Formula & Symmetry & Theory & Remark & Magnetic moment [μB per atom] \\
\hline
tetragonal PbCe8Cu2O20 & I4_1/a & DFT (r2SCAN) & the magnetic order is undecided & 0.00 \\
trigonal TiMo3C4 & P-3m1 & DFT (r2SCAN) & - & 0.00 \\
tetragonal Bi3NbV2O12 & P-4 & DFT (r2SCAN) & - & 0.00 \\
rhombohedral LiSc3S4 & R-3m & DFT (r2SCAN) & - & 0.00 \\
orthorhombic NaLi2Cu3Zn2Al6S14 & C222 & hybrid DFT (HSE06) & - & 0.00 \\
MgTe2O5 & Pbcn & DFT (r2SCAN) & - & 0.00 \\
rhombohedral SrSc3S4 & R-3m & DFT (r2SCAN) & - & 0.00 \\
rhombohedral Zr2Te3 & R-3 & r²SCAN+rVV10 & - & 0.00 \\
orthorhombic Pt4AgSn5 & Cmcm & DFT (r2SCAN) & - & 0.00 \\
triclinic Hf2Zn2N & P-1 & DFT (r2SCAN) & - & 0.00 \\
L10-ordered MnIr & - & DFT (r2SCAN) & - & 0.00 \\
monoclinic GdCuHg7Zn7Se8S8 & Cm & r²SCAN+rVV10 & the magnetic order is undecided & 0.22 \\
AlF3 & Cmmm & DFT (r2SCAN) & - & 0.00 \\
monoclinic NaLi4CuCo3Si3O12 & Pc & r²SCAN+U & - & 0.00 \\
monoclinic B5As3S3 & Cc & r²SCAN+rVV10 & - & 0.00 \\
trigonal Cs2Ge2Si2O9 & P-3 & DFT (r2SCAN) & - & 0.00 \\
Ac3MgIr & Cmcm & r²SCAN+rVV10 & - & 0.00 \\
orthorhombic Zr2TiN3 & Immm & DFT (r2SCAN) & - & 0.00 \\
triclinic Y6Al11GeN18 & P1 & r²SCANh & - & 0.00 \\
tetragonal CdBe3Te4 & I-42m & r²SCAN+rVV10 & - & 0.00 \\
orthorhombic Mn8Si & Fmm2 & DFT (r2SCAN) & - & 0.59 \\
monoclinic Au3Ge2P4 & C2/c & DFT (r2SCAN) & - & 0.00 \\
rhombohedral Zn5Se4S & R3m & DFT (r2SCAN) & - & 0.00 \\
orthorhombic Ti4TaC2N3 & Immm & DFT (r2SCAN) & - & 0.00 \\